Computed values

compound	case	method	remark	adsorption-induced change in the spin magnetic moment of the ferromagnetic slab [μB per molecule]
pristine (111) facet of Ni	ordered monolayer of the carboxylic acid C7H5F9O2 (R-COOH → RCOO* + ½ H2, R = 1H,1H,2H,2H-perfluorohexyl), 3.21 molecules/nm², 1 per cell	rev-vdW-DF2	not checked against measurements; uncertain by about 0.2 μB	0.1
bare Co(0001)	ordered monolayer of the thiol C11H25NS (R-SH → RS* + ½ H2, R = 11-aminoundecyl), 3.81 molecules per nm², 1 per cell	r²SCAN+rVV10 on rev-vdW-DF2 geometries	not checked against measurements; uncertain by about 0.2 μB	0.1